MgTi8O16 (space group P1, triclinic); r2SCAN+U shifted to the HSE06 gap; principal refractive index at 589 nm (40° from a): 1.69; n at 589 nm along the indicatrix axis 15° from the crystallographic c axis: 2.17; n(589 nm) at 39° from the b axis: 2.17